Computed values

- Te5S in C2: DFT-HSE06 calculated least direct gap 1.04 eV
- CuCeRbSe3 in Cmcm: DFT-HSE06 calculated least direct gap 1.80 eV
- InCdPS in P3m1: DFT-HSE06 calculated least direct gap 1.62 eV, calculated band gap with spin-orbit coupling 1.58 eV, density 4.70 g/cm³, energy above competing phases 14 meV/atom
- Ca5IBr4F5 in P4/n: DFT-HSE06 calculated least direct gap 6.19 eV, calculated band gap with spin-orbit coupling 5.93 eV
- Na2SbAsSe4 in C2: DFT-HSE06 calculated least direct gap 1.15 eV
- alpha-WLa2O6: DFT-HSE06 calculated least direct gap 4.36 eV
- NiAs-type BeSe: DFT-HSE06 calculated least direct gap 3.26 eV, density 5.00 g/cm³, energy above competing phases 545 meV/atom [observed: BeSe (sphalerite, F-43m): density = 4.315 g/cm³; BeSe (zincblende, F-43m): smallest direct gap = 5.5 eV (direct gap at zone centre)]
- Cu2BeSiSe4 in Pc: DFT-HSE06 calculated least direct gap 2.45 eV
- Cu4PbSrO4 in P2_1/c: r²SCANh calculated least direct gap 2.19 eV, calculated band gap with spin-orbit coupling 2.09 eV, density 6.62 g/cm³, energy above competing phases 45 meV/atom
- HfPtO4 in Cmmm: DFT-HSE06 calculated least direct gap 2.22 eV, calculated band gap with spin-orbit coupling 2.29 eV
- Zn2Li2S3 in R-3m: HSE06+D3 calculated least direct gap 2.90 eV, density 3.86 g/cm³, energy above competing phases 176 meV/atom
- AlBO3 in Cc: DFT-HSE06 calculated least direct gap 7.62 eV
- WCs2O2F4 in C2/c: DFT-HSE06 calculated least direct gap 5.86 eV, calculated band gap with spin-orbit coupling 5.72 eV
- LiAgIn2Te4 in Pc: DFT-HSE06 calculated least direct gap 1.67 eV
- PtSbP in P2_13: r²SCANh calculated least direct gap 1.34 eV, density 10.20 g/cm³, energy above competing phases 86 meV/atom
- SnAl2Te in I-42d: DFT-HSE06 calculated least direct gap 1.74 eV, density 4.11 g/cm³, energy above competing phases 74 meV/atom
- CsCdGaF6 in Pnma: DFT-HSE06 calculated least direct gap 6.26 eV, density 4.73 g/cm³, energy above competing phases -30 meV/atom
- SnMgSbAs in I2_12_12_1: DFT-HSE06 calculated least direct gap 0.91 eV
- Ti3PbO7 in P2_1/m: DFT-HSE06 calculated least direct gap 4.66 eV, density 4.79 g/cm³, energy above competing phases 41 meV/atom [observed: density = 5790 kg/m³ (monoclinic)]
- BiSnRb in P6_3mc: DFT-r2SCAN calculated least direct gap 0.26 eV
- Cd3Cs2Te4 in Ibam: DFT-HSE06 calculated least direct gap 2.49 eV, calculated band gap with spin-orbit coupling 2.23 eV [observed: band gap = 2.45 eV (single crystal, direct, undoped)]
- Cd6Ca2BaP6 in P-31m: DFT-HSE06 calculated least direct gap 1.47 eV, calculated band gap with spin-orbit coupling 1.44 eV
- Ga2MgTe2Se2 in C2: DFT-HSE06 calculated least direct gap 2.38 eV
- HfCu2O3 in P6_3/mcm: r²SCAN+U calculated least direct gap 2.00 eV
- Al6Si6B7N7Se6 in P3: DFT-HSE06 calculated least direct gap 2.05 eV
- Rh6VO24P5 in Imm2: DFT-HSE06 calculated least direct gap 2.89 eV, calculated band gap with spin-orbit coupling 2.81 eV
- Ir2TiZrAs2 in P-4m2: DFT-HSE06 calculated least direct gap 1.42 eV, density 10.41 g/cm³, energy above competing phases 12 meV/atom
- BiDy2PrCs4SeS7 in Cm: DFT-HSE06 (remark: 4f levels left out) calculated least direct gap 3.22 eV
- ZnCdCu4O8 in I-4m2: DFT-HSE06 calculated least direct gap 2.51 eV
- Hg3ZnS4 in P-43m: DFT-HSE06 calculated least direct gap 1.04 eV
- Al2GaCu3O6 in P-3m1: DFT-HSE06 calculated least direct gap 3.93 eV, calculated band gap with spin-orbit coupling 2.99 eV
- RhAlO3 in R3m: DFT-HSE06 calculated least direct gap 3.93 eV, calculated band gap with spin-orbit coupling 3.85 eV, density 6.08 g/cm³, energy above competing phases 16 meV/atom